DFT results

trigonal NaTlPuF6 in P-31c was studied in r²SCAN shifted to the HSE06 gap, where its n(0) equals 1.51, its high-frequency dielectric constant equals 2.28, its index of refraction n for 589 nm light equals 1.52, its Δn (long-wavelength limit) equals 0.029, its birefringence at 589 nm equals 0.031 and its Abbe number V_d equals 53.

Within r²SCAN+rVV10, BaLaAuTe3 in P21/m is found to have a NN Au–Te separation of 2.81 Å, a NN La–Te separation of 3.14 Å and a NN Ba–Te separation of 3.48 Å.

Within r2SCAN, orthorhombic Ta2NiSi in Amm2 is found to have an atomic volume of 14.7 Å³ per atom.

The Mössbauer hyperfine parameters of 119Sn in orthorhombic Cs3ZnSn4 in Pmmn was studied in r2SCAN, where its site-averaged isomer shift δ_IS (CaSnO3 or SnO2 reference) equals 2.32 mm/s.

HgIn4Se3 in Pmn21 was studied in r²SCAN+rVV10, where its average QTAIM atomic volume of Hg equals 36.6 Å³, its average QTAIM atomic volume of In equals 27.1 Å³ and its average QTAIM atomic volume of Se equals 37.6 Å³.

Within r2SCAN, monoclinic Ti4Ta4Mo3 in C2/m is found to have an optical absorption per unit volume of a small spherical particle in water between 400 and 700 nm of 12 μm²/μm³ and an optical absorption per unit volume of a small spherical particle in water between 700 and 1350 nm of 4.1 μm²/μm³.

Within r2SCAN, monoclinic Ba3Eu2Si2N6 in C2/c is found to have a magnetization of 0.70 T.

Measurements on In0.5Ga0.5P (alloy, F-43m) find a band gap of 1.9 eV (298 K, direct, random alloy (disordered Ga/In)). Within HSE06, CuAu-type In0.5Ga0.5P is found to have a theoretical minimum direct energy gap of 1.76 eV and a bandgap calculated with spin–orbit coupling (SOC) of 1.73 eV.